Computed values

hybrid DFT (HSE06) predicts that the (101) tetragonal BaAl2Te4 surface in P4/nbm (5.2 Å film) has a mean distance to the nearest neighbour of 2.741 Å, a distance between the film's outermost nuclei of 3.596 Å and a shortest distance between two atoms of 2.585 Å. DFT (r2SCAN) predicts that the (100) orthorhombic Rb2PdP2 surface in Cmcm (6.5 Å film) has an electron affinity of 0.57 eV. PBEsol+D3(BJ) predicts that a neutral oxygen vacancy defect (VO) (site 1 of 3) in monoclinic strontium tin oxide (SrSnO3) in P21/m (30-atom cell) has a calculated widest gap near the Fermi level of 2.074 eV and a calculated gap between filled and empty levels of 2.074 eV. When undoped SrSnO3 (perovskite, Pnma) is measured, the optical gap is 4.06 eV. hybrid DFT (HSE06) predicts that rhombohedral Ru6NiAl7 in R-3 has a density of states within about 0.4 eV of the Fermi level of 0.352 states/eV per atom. DFT (PBEsol) predicts that orthorhombic ordered Zr0.25Ti0.75N in Pmmm has a volume of 10.0 Å³/atom. DFT (PBEsol) predicts that monoclinic Ti2W2Co3PtSi8 in C2/m has a calculated band gap of 0.00 eV. rVV10 gives a neutral germanium vacancy defect (VGe) (site 2 of 3) in triclinic Ge3Sb2Se3Te3 in P1 (33-atom cell) a mean outward shift of the defect site's first shell of neighbours of 0.151 Å and a largest shift of a host atom of 0.207 Å. optB88-vdW predicts that a neutral Cd-on-Hg antisite (site 1 of 2) in Cd2Hg2ZnS5 in Cm (50-atom cell, from the pure elements) (remark: doubtful: it includes the strain energy of another functional's geometry) has a formation energy of -1.17 eV. PET-OMat-S (machine-learned potential) predicts that Y substituting for Sc (next to 3 Ga, 1 Ni, 4 Ru and 6 Sc) in Sc4Ru2NiGa in R-3m (1 in 16) has a substitution energy of 0.58 eV. DFT (PBEsol) gives Ni substituting for Ag (5-fold site) in Ag2HPO4 in P3112 (1 in 6) a substitution energy of 0.87 eV. DFT (r2SCAN) gives orthorhombic NbV2Ru6Zn3 in Immm a volume of 13.7 Å³/atom. HSE06+D3(BJ) gives a two-dimensional (2D) nanosheet of monoclinic TaTi2Sn2Se10 in C2/m (1 layer) a work function of 5.44 eV. hybrid DFT (HSE06) gives the (010) monoclinic K3LaF6 surface in C2/m (10.0 Å film) a calculated smallest direct gap of 7.077 eV. DFT (r2SCAN) predicts that monoclinic CoPt4Cu7 in P2/m has a formation energy of -0.11 eV/atom. BEEF-vdW gives the (110) tetragonal Y3Ru2Zn surface in P4/mmm (7.2 Å film) a calculated band gap of 0.00 eV. DFT (r2SCAN) gives the (100) orthorhombic Ba3Al2Sn2 surface in Immm (6.9 Å film) a density of states within about 0.2 eV of the Fermi level of 0.792 states/eV per atom. DFT (PBEsol) gives a neutral gallium vacancy defect (VGa) (4-fold site) in tetragonal Ca2Ir4ZnGa3 in P-4m2 (30-atom cell) a mean outward shift of the defect site's first shell of neighbours of -0.779 Å and a largest shift of a host atom of 0.788 Å. DFT (r2SCAN) gives the (001) monoclinic Ag2Al surface in C2/c (6.9 Å film) (remark: doubtful) a density of states within about 0.2 eV of the Fermi level of 0.488 states/eV per atom. r2SCAN+D3(BJ)-ATM gives silicon replacing nitrogen (SiN) (site 6 of 8) in monoclinic ordered Sc0.5Ga0.125Al0.375N in Cm (1 in 24) a net spin moment of the cell of 1 μB and a largest spin moment on one atom of 0.068 μB. DFT (PBEsol) gives carbon replacing phosphorus (CP) in triclinic Y6SbP2Se3 in P-1 (1 in 6) a density of states within about 0.4 eV of the Fermi level of 0.296 states/eV per atom. DFT (LDA) gives the (110) tetragonal NiAgAl2 surface in P4/mmm (12.3 Å film) a work function of 4.77 eV. r2SCAN+SOC predicts that a neutral Sc-on-Sb antisite (site 1 of 3) in Sc4Sb3Se in Pmm2 (32-atom cell, from the pure elements) (remark: doubtful: it includes the strain energy of another functional's geometry) has a formation energy of 4.36 eV. hybrid DFT (HSE06) predicts that neutral interstitial nitrogen (N_i) in tetragonal La2RuIrP2O2 in P-4m2 (32-atom cell, from the pure elements) (remark: doubtful: it includes the strain energy of another functional's geometry) has a formation energy of 0.48 eV. MACE-MPA-0 (machine-learned potential) predicts that the (110) surface of Hf3RuZn2 in P4/mmm (6.9 Å film) has a surface energy of 1.69 J/m2. hybrid DFT (HSE06) gives the (110) tetragonal Ta2MoPd surface in P4/mmm (11.4 Å film) a calculated band gap of 0.00 eV. DFT (r2SCAN) gives the (110) tetragonal MnPd3Al4 surface in P4/mmm (4.2 Å film) a calculated band gap of 0.00 eV. hybrid DFT (HSE06) predicts that tetragonal SnZn2HgS4 in P-42m has a formation energy of -0.50 eV/atom. revTPSS predicts that Fe4PdPtB4 in P4/m has a density of states within about 0.4 eV of the Fermi level of 0.655 states/eV per atom, a spin polarisation near the Fermi level of -31.00 % and a largest spin moment on one atom of 2.194 μB. DFT (PBEsol) predicts that the (110) cubic TaWCr2 surface in Fm-3m (8.6 Å film) has a density of states within about 0.2 eV of the Fermi level of 0.976 states/eV per atom. DFT (r2SCAN) predicts that zinc replacing aluminum (ZnAl) in orthorhombic Nb4Al3 in Cmmm (1 in 12) has a substitution energy of 0.23 eV. r2SCAN+SOC gives the (100) orthorhombic Au2InSn surface in Pmmn (8.5 Å film) (remark: doubtful: it includes the strain energy of another functional's geometry) a surface energy of 0.79 J/m2. PBEsol+SOC gives the (101) tetragonal CeRuAsO surface in P4/nmm (3.6 Å film) a surface energy of 1.39 J/m2.